First-principles data

1. V2TiC (No. 63): r2SCAN density 5.86 g/cm³, energy above competing phases 84 meV/atom, cohesive energy 5.83 eV/atom, states at Fermi level 0.69 per eV per atom
2. Cd2SCl2 (P-3m1): HSE06+D3 formation energy -1.1 eV per atom